Simulation summary

1. L12 Ni3Ge (Pm-3m), (110) surface: r2SCAN surface energy 2.15 J/m2
2. Nb10Ge7 (P-31m, no. 162), (0001) face: r2SCAN surface energy 1.78 J/m2
3. RaLa2SnOS (P4/nmm, no. 129): r2SCAN+rVV10 bulk modulus 58 GPa
4. RhPSe (P2_13, no. 198): r2SCAN+rVV10 energy of formation -0.75 eV/atom